DFT results

| crystal | space group | case | method | integrated spin density summed over all Ga sites [electrons] | integrated spin density summed over all Ir sites [electrons] | integrated spin density summed over all O sites [electrons] |
|---|---|---|---|---|---|---|
| beta-Ga2O3 | C2/m | Ir on Ga's site, charge +1, spin 1/2, on the Ga site with 6 O at a mean 2.00 Å, about Cs symmetry | HSE06 | 0.01 | 0.71 | 0.28 |